Calculated properties

r²SCAN and HSE06 gives γ-manganese(II) selenide a highest polar longitudinal optical phonon frequency of 259 cm⁻¹.
r²SCAN+U and HSE06 predicts that CrAsO4 (chromium(III) arsenate) (#62) has a highest polar longitudinal optical phonon frequency of 952 cm⁻¹.
DFT-r2SCAN gives Ba3Ge6N4O9 (#143) a highest polar longitudinal optical phonon frequency of 892 cm⁻¹.
DFT-r2SCAN predicts that BaSrCr2O8 (R-3) has a highest polar longitudinal optical phonon frequency of 984 cm⁻¹.
DFT-r2SCAN gives Ca2O6TiZr (#14) a highest polar longitudinal optical phonon frequency of 746 cm⁻¹.
r²SCAN and r²SCAN+rVV10 gives InGaTe3 (Cc) a highest polar longitudinal optical phonon frequency of 228 cm⁻¹.
DFT-r2SCAN predicts that filled skutterudite CeFe4P12 (#204) has a highest polar longitudinal optical phonon frequency of 442 cm⁻¹.
DFT-r2SCAN predicts that BaO7Te2Zn (#40) has a highest polar longitudinal optical phonon frequency of 797 cm⁻¹.
DFT-r2SCAN predicts that pseudobrookite-type aluminium titanate has a highest polar longitudinal optical phonon frequency of 957 cm⁻¹.
DFT-r2SCAN gives Ba2AuInO4 (P4/mmm) a highest polar longitudinal optical phonon frequency of 692 cm⁻¹.
DFT-r2SCAN predicts that Rb2HPO4·2H2O (#14) has a highest polar longitudinal optical phonon frequency of 3409 cm⁻¹.
DFT-r2SCAN gives Bi3In5S12 (#12) a highest polar longitudinal optical phonon frequency of 339 cm⁻¹.
r²SCAN+U and HSE06 gives Mn2O6Sr3 (#167) a highest polar longitudinal optical phonon frequency of 627 cm⁻¹.
r²SCAN and r²SCAN+rVV10 predicts that wurtzite MgTe (P63mc) has a highest polar longitudinal optical phonon frequency of 291 cm⁻¹. Experiment gives MgTe (phase not stated) a zone-centre LO phonon of 292 cm⁻¹ (300 K, Raman spectroscopy).
r²SCAN and r²SCAN+rVV10 predicts that MoP2O8 (P21212) has a highest polar longitudinal optical phonon frequency of 1363 cm⁻¹.
DFT-r2SCAN predicts that Sr3SiO5 (P4/ncc) has a highest polar longitudinal optical phonon frequency of 993 cm⁻¹.
DFT-r2SCAN gives SrGa2S4 (strontium thiogallate) (#70) a highest polar longitudinal optical phonon frequency of 407 cm⁻¹.
DFT-r2SCAN gives tetragonal perovskite TiSnO3 (P4mm) a highest polar longitudinal optical phonon frequency of 917 cm⁻¹.
r²SCAN and r²SCAN+rVV10 predicts that AgAuCl4 (silver tetrachloroaurate) (#15) has a highest polar longitudinal optical phonon frequency of 350 cm⁻¹.
DFT-r2SCAN predicts that BiRhSe (#198) has a highest polar longitudinal optical phonon frequency of 227 cm⁻¹.
r²SCAN and HSE06 predicts that AgAu2O4 (I41/a) has a highest polar longitudinal optical phonon frequency of 672 cm⁻¹.
DFT-r2SCAN predicts that SrZnO2 (strontium zinc oxide) (#152) has a highest polar longitudinal optical phonon frequency of 644 cm⁻¹.
DFT-r2SCAN gives NaCl-type strontia a highest polar longitudinal optical phonon frequency of 470 cm⁻¹. When it is measured, the zone-centre LO phonon is 487 cm⁻¹ (cubic).
r²SCAN+U and HSE06 gives MnFe3O5 (Cmcm) a highest polar longitudinal optical phonon frequency of 647 cm⁻¹.